Q: What does rev-vdW-DF2 give for an ordered monolayer of the silanetriol C6H7F9O3Si (O-H* + R-Si(OH)3 → O-Si(OH)2R* + H2O, R = 1H,1H,2H,2H-perfluorohexyl) on hydroxylated (0001) surface of α-Al₂O₃ with a bridging OH coverage of 15.3 per nm² (2.56 molecules per nm², 1 per cell) (remark: this kind of calculation missed its lab check; the silanes aren't cross-linked)?
A: The monolayer thickness (from the uncoated surface's top atom to the molecules', not counting H) is 8.4 Å.

Q: What does DFT-r2SCAN give for a Ga atom (bonded to 4 O and 1 H; to 4 O without the defect; 1.79 Å from the defect) at interstitial H (charge -1; as H on metal; nearest metals Zn at 1.7 Å, Ga at 1.8 Å, Ga at 2.7 Å, Zn at 2.8 Å and Zn at 3.0 Å) in amorphous Ga-Zn oxide (Ga:Zn = 1:2) (remark: not checked against measurements; a learned potential made the glass; usually not the lowest form at this charge; includes a lasting rearrangement of the glass; without the cell's charged background, about 0.2 eV higher per unit of positive charge; with the core hole its sign may differ)?
A: The initial-state Ga 1s binding-energy shift (relative to its element's mean in the defect-free film) is 0.25 eV and the initial-state Ga 1s binding-energy shift (relative to the same atom without the defect) is 0.16 eV.

Q: What does rev-vdW-DF2//r²SCAN+rVV10 give for the reaction Al-O-H* + Sn(NMe2)4 → Al-O-Sn(NMe2)3* + HNMe2 (next cycle's ligand exchange; following O-H* + AlMe3 → O-AlMe2* + CH4 and then O-AlMe2* + H2O → O-AlMe(OH)* + CH4 and then O-AlMe(OH)* + H2O → O-Al(OH)2* + CH4; the grafted Al is bonded to one O and one OH of the surface) on (101) surface of α-cristobalite SiO₂ with 4.9 Q³ silanols per nm² (1.63 nm² cell) (remark: not checked against measurements; the starting surface has a lower form)?
A: The reaction energy (from the separated reactants to the separated products) is -1.17 eV, the reaction energy (from the separated reactants to the separated products, at the best site found) is -1.38 eV, the reaction energy (from the separated reactants to the adsorbed products, before desorption) is -1.93 eV and the desorption energy of the gaseous product is 0.76 eV.

Q: What does PBEsol on r²SCAN geometries give for an extra Ir atom in amorphous CaMgSi2O6 (charge +2, Fermi level at mid-gap, mean over cells' lowest sites) (remark: not checked against measurements; a learned potential made the glass)?
A: The solution energy (against bulk Ir) is 4.49 eV and the solution energy (against a free Ir atom) is -3.88 eV.

Q: What does DD-PBE0 on HSE06 geometries give for Os at the Al position (OsAl) in wurtzite AlN [P6₃mc] (charge +3, spin 1, about C3v symmetry, nucleus: Os with 4 N at 1.86 to 1.90 Å, part of the defect and with the most spin) (remark: transition-metal guests' couplings missed their lab check; the orbital term is left out, and may be large; the isotropic part lacks core polarization)?
A: The axial ¹⁸⁹Os hyperfine coupling b (A∥ = a + 2b) is 15.0 MHz.

Q: What does r²SCAN+rVV10 give for a surface O atom (bonded to Ge, and to Al of the adsorbate; level with the adsorbate-free surface's top heavy atom) beside the adsorbed product of the step O-H* + AlMe2(OiPr) → O-AlMe(OiPr)* + CH4 on Ge(100)-(2×1) with every dimer capped by one OH and one H, the OH groups aligned on one side of the row (coverage 0.78 per nm²) (remark: the product may have lower forms)?
A: The bond length O-Ge is 1.75 Å and the bond length O-Al (to the adsorbate) is 1.75 Å.

Task: estimate the r²SCAN on r²SCAN+rVV10 geometries result for a C atom (bonded to 2 H and 2 C) of intact adsorbed Si(nPr)(OMe)3 on hydroxylated monoclinic ZrO₂(1̄11) surface (4.5 bridging OH/nm²) (coverage 0.75 per nm²) (remark: a bond of the surface opens).
Answer: Bader charge of C (ground state) 0.07 e, Bader charge of C (with the core hole, counting its charge) -1.06 e and adsorbate's gain of Bader electrons with the core hole (which overstates the charge transfer) 0.11

Q: What does DFT-r2SCAN give for the Fe interstitial (Feᵢ) in InAlP₂ [P4̄m2]?
A: The distance from the Fe atom to its nearest neighbour, P (charge +3) is 2.34 Å, the distance from the Fe atom to its nearest neighbour, P (charge +2) is 2.36 Å, the distance from the Fe atom to its nearest neighbour, P (charge +1) is 2.28 Å and the distance from the Fe atom to its nearest neighbour, P (charge 0) is 2.32 Å.

Task: estimate the r²SCAN ΔSCF on r²SCAN+rVV10 geometries result for a C atom (bonded to 3 C and Ru) of intact adsorbed Ru(EtCp)2 on bare Si0.5Ge0.5(100), with buckled dimers (p(2×2)) (coverage 0.82 per nm²) (remark: not checked against measurements; one random arrangement of the alloy; partly dissociated, with a bond stretched by over 18%).
Answer: initial-state part of the C 1s shift (relative to C bonded to 3 C and Ru in gaseous Ru(EtCp)2) 1.84 eV

Task: estimate the rev-vdW-DF2 result for the reaction Co(iPr-dad)2* → Co(CH3CH(CH3)NCHCNCH(CH3)CH3)(iPr-dad)* + H* on Co/Si-terminated CoSi(100) precovered with 2.6 CH3 per nm² (1.56 nm² cell, iPr-dad: 1,4-diisopropyl-1,4-diazabutadiene) (remark: this method missed its lab check on clean surfaces' barriers).
Answer: energy of the transition state less that on the clean surface, both relative to the gas 0.29 eV

Task: estimate the rev-vdW-DF2 result for the reaction iPr-amd* → CH3CH(CH2)NC(CH3)NCH(CH3)CH3* + H* on Ni/Si-terminated NiSi(010) (axes b < a < c) (iPr-amd: N,N'-diisopropylacetamidinate) (remark: this method missed its lab check).
Answer: activation barrier from the adsorbed reactant 0.99 eV

Task: estimate the DFT-HSE06 result for Sc at the Hf position (ScHf) in HfZrO₄ [P1̄] (an ordered alloy) (remark: less sure for a partly filled d or f shell; the host's gap may be too narrow; not checked against measurements).
Answer: transition level above valence band (+1/-1) 0.96 eV and transition level below conduction band (+1/-1) 4.48 eV

Q: What does DD-r²SCAN give for a Ca–Mg defect pair (CaLa–MgAl) in rhombohedral LaAlO₃ (in its lowest form at each charge) (remark: rough, as the host's stress is far from linear; not checked against measurements)?
A: The lowest principal value of the elastic dipole (positive if it expands the crystal) (charge 0) is -4.3 eV, the middle principal value of the elastic dipole (positive if it expands the crystal) (charge 0) is 16.6 eV and the highest principal value of the elastic dipole (positive if it expands the crystal) (charge 0) is 17.8 eV.

Task: estimate the r²SCAN+rVV10 on rev-vdW-DF2 geometries result for an ordered monolayer of the phosphonic acid C6H6F9O3P (R-PO(OH)2 → RPO3H* + ½ H2, R = 1H,1H,2H,2H-perfluorohexyl) on (0001) face of bare ruthenium (2.27 molecules per nm², 1 per cell) (remark: this kind of calculation missed its lab check; such changes were mostly too negative).
Answer: change in work function on coating -1.74 eV

Q: What does DD-r²SCAN give for Be on Ga's site next to Se on As's site in zinc-blende GaAs [F-43m] (in its lowest form at each charge)?
A: The relaxation volume (charge 0) is -9.8 Å³, the slope of the formation energy with tensile biaxial strain in the (001) plane (charge 0) is 53 meV/%, the slope of the formation energy with tensile strain under uniaxial stress along [110] (charge 0, minimum over orientations) is 25 meV/% and the slope of the formation energy with tensile strain under uniaxial stress along [110] (charge 0, maximum over orientations) is 27 meV/%.

Q: What does DFT-r2SCAN give for a Hf–P defect pair (HfGe–PGe) in quartz-type GeO₂ (charge +1, C1 symmetry, local vibrational mode: the 8th highest of 9, in a phonon gap) (remark: its lab check passed, but had no case like this)?
A: The harmonic wavenumber is 400 cm-1.

Q: What does r²SCAN+rVV10 give for a free-standing HfO₂ slab (parent phase: tetragonal P42/nmc, orientation: (001), cation layers: 4) (indexed on a 3.6 × 3.6 × 5.2 Å cell, in-plane lattice relaxed, with areas as cut, bare) (remark: this method missed its lab check; the film left that phase as it relaxed, and what it became depends on the search)?
A: The change from the bulk in the spacing between cation layers 1 and 2 (counted from the surface, mean of both faces) is -6.7 % and the change from the bulk in the spacing between cation layers 2 and 3 (counted from the surface, mean of both faces) is 11.2 %.

Task: estimate the DFT-r2SCAN result for an O atom (bonded to 4 In; 2.90 Å from the defect) at interstitial H (charge +1; as a hydroxyl; nearest metals In at 2.4 Å, In at 2.4 Å, In at 2.5 Å, In at 2.7 Å and In at 3.5 Å) in amorphous In₂O₃ (remark: such values missed their lab check; a learned potential made the glass; the structure isn't a minimum in HSE06).
Answer: quadrupole coupling C_Q of ¹⁷O -1.15 MHz and field-gradient asymmetry η 0.87

Q: What does DFT-r2SCAN give for an O atom (bonded to 3 In and 1 Ga; 2.89 Å from the defect) at an O vacancy holding one H (charge -1; as H on metal; the missing O was bonded to 4 In; nearest metals In at 2.1 Å, In at 2.2 Å, In at 2.3 Å, In at 2.4 Å and Ga at 2.7 Å) in amorphous InGaO_x (In/Ga = 2/1) (remark: such values missed their lab check; a learned potential made the glass; it may ionize in a larger cell; metals trap two of the electrons, and in HSE06 such forms are almost never as stable as charge +1)?
A: The quadrupole coupling C_Q of ¹⁷O is -2.60 MHz and the field-gradient asymmetry η is 0.29.

Q: What does LC-ωPBE-D3(BJ)/SMD//B3LYP-D4 give for the aqueous cleavage of the Ti-N bond of Ti(OOH)(OH)2-NHTi(OH)3 (a cluster model of titanium nitride in peroxide) by HCl (3 further explicit waters, etchant at 1 mol/L, its parts already together, an alternative to the lowest path found, a path on which the metal first binds the new group) (remark: this method missed its lab check; rough, as a constrained structure stands in for a saddle; the metal has fewer neighbors than in many solids, so may react far more easily than its film; the metal may hold too few waters; ωB97M-V's barriers on metals are below measured ones; forms with a further bridge, which can be much lower, were left out)?
A: The Gibbs energy barrier at 25 °C (largest rise from the reactants or any minimum reached first) is 71.6 kJ/mol.

Task: estimate the r²SCAN ΔSCF on HSE06 geometries result for an O atom (bonded to 4 Al at 1.75 to 2.22 Å; 3.0 Å from the defect's centre; 2.2 Å into the amorphous Al2O3 from the interface) at an O vacancy (charge +2; 3.0 Å into the amorphous Al2O3 from the interface) in a stack of non-crystalline ZrO₂ layer over a non-crystalline Al₂O₃ underlayer (remark: atoms' shifts narrowly missed their lab check; one small model of the interface; includes a wider rearrangement of the stack).
Answer: core-level O 1s binding-energy shift (relative to the same atom without the defect) 0.88 eV

Task: estimate the r²SCAN+rVV10 result for the reaction AsH3(g) → AsH2* + H* (dissociative adsorption; AsH2 goes to the B atom and H to the Ge atom) at the two atoms of one dimer (bare Ge and bare B) on clean Ge(001)-(2×1) (2.56 nm² cell) (remark: this method missed its lab check on barriers).
Answer: activation barrier (from the adsorbed state) 0.69 eV, transition-state energy (relative to the separated reactants) -0.21 eV and reverse barrier 1.37 eV

Task: estimate the r²SCAN with semicore states result for a Ga atom (bonded to 4 O at 1.79 to 1.89 Å) (the higher in coupling of 2 such) in amorphous InGaO_x (In/Ga = 1/5) (defect-free, quenched sample 6) (remark: such values missed their lab check; a learned potential made the glass).
Answer: quadrupole coupling C_Q of ⁷¹Ga 26.5 MHz

Task: estimate the PBEsol on HSE06 geometries result for a Fe–Li defect pair (FeGa–LiGa) in monoclinic Ga₂O₃ (charge +1, spin 3, on the Ga site with 4 O at a mean 1.84 Å and the Ga site with 6 O at a mean 2.00 Å, about C1 symmetry, nucleus: O with 2 Ga at 1.82 to 1.96 Å and 1 Fe at 1.97 Å, 1.97 Å from the atom with the most spin) (remark: not a gapped ground state in this method).
Answer: isotropic ¹⁷O hyperfine coupling a -12.5 MHz, axial ¹⁷O hyperfine coupling b (A∥ = a + 2b) -1.61 MHz, quadrupole coupling eQVzz/h of ¹⁷O 4.25 MHz and net spin on the atom (in its Voronoi cell) 0.187 electrons

Task: estimate the binary-encounter-Bethe (BEB) theory on G0W0 levels//ωB97X-D3(BJ) result for gaseous TiCp2Cl2 (name: dichlorobis(cyclopentadienyl)titanium) (remark: not checked against measurements).
Answer: electron-impact ionization rate coefficient (Maxwellian electrons, kT = 2 eV) 1.3e-15 m³/s, electron-impact ionization rate coefficient (Maxwellian electrons, kT = 3 eV) 9.4e-15 m³/s, electron-impact ionization rate coefficient (Maxwellian electrons, kT = 5 eV) 5.5e-14 m³/s and electron-impact ionization rate coefficient (Maxwellian electrons, kT = 10 eV) 2.6e-13 m³/s

Task: estimate the r²SCAN-D4/SMD//B3LYP-D4 result for Ge–Si bond oxidation by aqueous H₂O₂/NH₃ in the GeH₃-SiH₃ cluster model of SiGe (3 further explicit waters, etchant at 1 mol/L, its parts already together, an alternative to the lowest path found, one-step oxidation) (remark: this method missed its lab check; ωB97M-V's barriers for Ge and SiGe are far above those from measured etch rates).
Answer: Gibbs energy barrier at 25 °C (largest rise from the reactants or any minimum reached first) 53.0 kJ/mol

Task: estimate the RPBE//r²SCAN+rVV10 result for the etch step (*NH)2(*O)Si(OH) + HF(g) → (*NH)2SiF(OH) + *OH (HF breaking the Si-O back bond) on amorphous Si2N2O with 1.7 NH2, 3.4 OH and 3.4 NH per nm² (at the Si that starts bonded to O at 1.62, O at 1.66, N at 1.70 and N at 1.73 Å, whose 1.66 Å bond breaks, 1.18 nm² cell) (remark: r2SCAN+rVV10 missed its lab check on barriers; a higher saddle may lie on the way; its edge-sharing tetrahedra may be unusually reactive; one patch of a glass that a learned potential made; one site of one small amorphous model; the product has a lower form; the surface is metastable, as it has a lower form).
Answer: reverse barrier 1.63 eV

Task: estimate the rev-vdW-DF2//r²SCAN+rVV10 result for the removal of one surface atom as NbF5(g) on initially clean (100) surface of NbN after 5.2 N per nm² have each been replaced by 3 F (0.78 nm² cell) (remark: not checked against measurements; a rebuilt layer, which a real surface needn't reach; an upper bound; the slab may be too thin).
Answer: removal energy (at the easiest site found, with any ligands taken from the surface) 3.37 eV

Q: What does LAK on r²SCAN geometries give for the 81 O atoms in amorphous InZnO_x (In/Zn = 1/3) (defect-free, quenched sample 5) (remark: such values missed their lab check; a learned potential made the glass)?
A: The mean size of the quadrupole coupling C_Q of ¹⁷O (over all) is 2.25 MHz, the mean size of the quadrupole coupling C_Q of ¹⁷O (over the 9 bonded to 3 metals) is 3.66 MHz, the mean size of the quadrupole coupling C_Q of ¹⁷O (over the 68 bonded to 4 metals) is 2.07 MHz and the mean size of the quadrupole coupling C_Q of ¹⁷O (over the 4 bonded to 5 metals) is 2.11 MHz.

Task: estimate the PBEsol on rescaled r²SCAN geometries result for a self-supporting film (orientation (0001), thickness 0.71 nm) of WC [P6̄m2] (5 atomic layers, both faces W-terminated, with 6.8 O atoms/nm² adsorbed in an ordered layer on the top face, 300 K, current along [11-20]) (remark: not checked against measurements).
Answer: ballistic conductance per width (Fermi level shifted by -0.2 eV) 5.37 G₀/nm, ballistic conductance per width (Fermi level shifted by -0.1 eV) 4.72 G₀/nm, ballistic conductance per width (Fermi level shifted by +0.1 eV) 4.66 G₀/nm and ballistic conductance per width (Fermi level shifted by +0.2 eV) 4.42 G₀/nm

Task: estimate the DD-PBE0 on HSE06 geometries result for Mg on C's site next to O on C's site in C [Fd-3m] (charge +1, spin 3/2, about Cs symmetry, nucleus: C with 4 C at 1.52 to 1.55 Å, 4.74 Å from the atom with the most spin, mean of 4 alike) (remark: the ground state is unsure).
Answer: isotropic ¹³C hyperfine coupling a 7.93 MHz, axial ¹³C hyperfine coupling b (A∥ = a + 2b) 1.75 MHz and net spin on the atom (in its Voronoi cell) 0.037 electrons

Task: estimate the DFT-r2SCAN result for an O atom (bonded to 2 In and 1 Ga; 3.56 Å from the defect) at an O vacancy holding one H (charge -1; as H on metal; the missing O was bonded to 1 In, 1 Ga and 2 Zn; nearest metals In at 1.6 Å, Ga at 1.6 Å, Zn at 2.5 Å, Ga at 2.9 Å and Zn at 2.9 Å) in amorphous In-Ga-Zn oxide (In:Ga:Zn = 1:1:2) (remark: not checked against measurements; a learned potential made the glass; metals trap two of the electrons, and in HSE06 such forms are almost never as stable as charge +1; without the cell's charged background, about 0.2 eV higher per unit of positive charge; with the core hole its sign may differ).
Answer: initial-state O 1s binding-energy shift (relative to its element's mean in the defect-free film) -0.20 eV and initial-state O 1s binding-energy shift (relative to the same atom without the defect) -0.21 eV